DFT results

1. CuScTe2 (P3m1): r2SCAN meta-GGA E_form -0.90 eV/atom
2. NaLaOs4P4 (No. 12), ISPIN = 1: r²SCAN+rVV10 E_form -0.62 eV/atom
3. PtSnBr6 (No. 146): r²SCAN+rVV10 E_form -0.51 eV/atom
4. NaMnTe2 (Fd-3m): r2SCAN meta-GGA E_form -0.69 eV/atom
5. TlMo4O6 (No. 127): r2SCAN meta-GGA E_form -1.71 eV/atom
6. CoFeF6 (No. 14): GGA-PBE E_form -1.97 eV/atom
7. kusachiite (copper bismuth oxide): r2SCAN meta-GGA E_form -1.16 eV/atom
8. OH3Br (No. 160): GGA-PBE E_form -0.79 eV/atom
9. CsK2BP2 (No. 139): r²SCAN+rVV10 E_form -0.50 eV/atom
10. SbAsO3 (No. 14): r²SCAN+D4 E_form -1.34 eV/atom
11. NaCo2In9 (No. 191): r2SCAN meta-GGA E_form -0.06 eV/atom
12. LuNi2Be2 (I4/mmm), no spin: r2SCAN meta-GGA E_form -0.36 eV/atom
13. NaAgMoO4 (C2/m): r2SCAN meta-GGA E_form -1.77 eV/atom
14. NbC (P63/mmc): r2SCAN meta-GGA E_form -0.62 eV/atom; vs measured: NbC (Fm-3m): formation enthalpy = -33.4 kcal/mol, or -0.724 eV/atom (298 K)
15. NiVSe (Pnma), no spin: GGA-PBE E_form -0.12 eV/atom
16. Th3CO4 (No. 166): r2SCAN meta-GGA E_form -3.22 eV/atom